DFT results

- C7H3ClN2O2 [P-1]: G0W0+BSE exciton binding energy (lowest direct state) 3.241 eV, energy of the first bright exciton 4.504 eV, refractive index at 589 nm including excitonic effects 1.725
- C7H9N [Fdd2]: HSE06+BSE exciton binding energy (lowest direct state) 2.748 eV, energy of the first bright exciton 3.810 eV, refractive index at 589 nm including excitonic effects 1.756